Calculated properties

C10H8Cl2N2O2 [Cc] by r²SCAN+rVV10 -> hole mass (along b) 11 m_e, hole mass (at 18° from a) 22 m_e, hole mass (at 18° from the normal to the ab plane) 42 m_e
Ta2AcRbO7 [P4/mmm] by r²SCAN -> hole mass (in the ab plane) 1.6 m_e
Cs2TeF6 [P-3m1] by r²SCAN -> hole mass (in the ab plane) 9.5 m_e
matlockite-type TbOCl by r²SCAN -> hole mass (in the ab plane) 1.3 m_e, hole mass (along c) 3.5 m_e
AgHgInF6 [P42nm] by r²SCAN -> hole mass (in the ab plane) 3.3 m_e
GaNaK2O3 [Cmme] by r²SCAN -> hole mass (along a) 4.1 m_e, hole mass (along c) 4.9 m_e, hole mass (along b) 5.4 m_e
C20H24N2 [P-1] by r²SCAN+rVV10 -> hole mass (at 8° from a) 8.8 m_e, hole mass (at 13° from c) 14 m_e, hole mass (at 3° from the normal to the ac plane) 27 m_e
PtZn3Sm4Ba4O15 [P63mc] by r²SCAN -> hole mass (in the ab plane) 15 m_e, hole mass (along c) 8.7 m_e
PbWO4I [C2/m] by r²SCAN+rVV10 -> hole mass (along b) 1.1 m_e, hole mass (at 2° from c) 2.5 m_e, hole mass (at 2° from the normal to the bc plane) 26 m_e
C11H12O5 [P1] by r²SCAN+rVV10 -> hole mass (at 3° from a) 2.0 m_e, hole mass (at 17° from the normal to the ac plane) 9.7 m_e, hole mass (at 22° from the normal to the ab plane) 39 m_e
AuNa2CsO2 [Pnnm] by r²SCAN -> hole mass (along b) 7.2 m_e, hole mass (along a) 8.1 m_e, hole mass (along c) 12 m_e
CaBaAs2O7 [P-1] by r²SCAN -> hole mass (along b) 4.3 m_e, hole mass (at 8° from the normal to the bc plane) 10 m_e
Cs6U5O28As4 [P-1] by r²SCAN -> hole mass (at 24° from a) 36 m_e
NaGaNbP3O12 [R3c] by r²SCAN -> hole mass (in the ab plane) 1.7 m_e, hole mass (along c) 5.9 m_e
YLi5O4 [P2/m] by r²SCAN -> hole mass (at 4° from [101]) 0.67 m_e, hole mass (at 6° from [10−1]) 5.3 m_e, hole mass (along b) 14 m_e
TiICl2 [P-1] by r²SCAN+U+rVV10 -> hole mass (at 20° from [1−10]) 3.4 m_e, hole mass (at 9° from [11−1]) 4.6 m_e, hole mass (at 14° from [101]) 12 m_e
BaBi2CoO10P2 [P21/c] by r²SCAN+U -> hole mass (along b) 11 m_e, hole mass (along c) 12 m_e
C6H8N12Zn [P-1] by r²SCAN+rVV10 -> hole mass (at 3° from b) 7.3 m_e
CuRb5Sb2 [R-3m] by r²SCAN+rVV10 -> hole mass (in the ab plane) 1.7 m_e, hole mass (along c) 2.6 m_e
Ca2HfWO6 [P21/c] by r²SCAN+U -> hole mass (along a) 2.1 m_e, hole mass (along b) 23 m_e, hole mass (normal to the ab plane) 42 m_e
C15H17N3O3 [P-1] by r²SCAN+rVV10 -> hole mass (at 15° from a) 21 m_e, hole mass (at 20° from the normal to the ac plane) 44 m_e
PaTlK2Se4 [P2/m] by r²SCAN+rVV10 -> hole mass (at 9° from c) 0.39 m_e, hole mass (along b) 0.85 m_e, hole mass (at 9° from the normal to the bc plane) 3.0 m_e
AlGa2AsTe3 [Cm] by r²SCAN+rVV10 -> hole mass (along b) 0.21 m_e, hole mass (at 6° from the normal to the ab plane) 1.2 m_e, hole mass (at 6° from a) 10 m_e
SrTl2O4 [Pnma] by r²SCAN -> hole mass (along c) 1.8 m_e, hole mass (along a) 1.9 m_e, hole mass (along b) 3.8 m_e
Na4Si2S5 [P-1] by r²SCAN -> hole mass (at 8° from b) 0.85 m_e, hole mass (at 15° from the normal to the bc plane) 9.4 m_e, hole mass (at 5° from the normal to the ab plane) 28 m_e
Er2NdLi3Se6 [C2/m] by r²SCAN -> hole mass (normal to the ab plane) 0.35 m_e, hole mass (along a) 1.9 m_e, hole mass (along b) 1.9 m_e
Hg2HF5 [Cmcm] by r²SCAN -> hole mass (along c) 1.5 m_e, hole mass (along a) 2.3 m_e
C13H9N3O4Se [P-1] by r²SCAN+rVV10 -> hole mass (at 7° from the normal to the ac plane) 5.4 m_e, hole mass (at 6° from [101]) 13 m_e, hole mass (at 19° from a) 28 m_e
columbite-type V2CdO6 by r²SCAN -> hole mass (along a) 3.0 m_e, hole mass (along c) 3.4 m_e, hole mass (along b) 10 m_e
LuNaSe2 [R-3m] by r²SCAN+rVV10 -> hole mass (in the ab plane) 0.47 m_e, hole mass (along c) 3.4 m_e
AuFrCl4 [C2/c] by r²SCAN+rVV10 -> hole mass (at 10° from the normal to the bc plane) 1.3 m_e, hole mass (along b) 8.5 m_e, hole mass (at 10° from c) 8.6 m_e
YAg2NaCl6 [R3] by r²SCAN+rVV10 -> hole mass (in the ab plane) 2.9 m_e, hole mass (along c) 1.8 m_e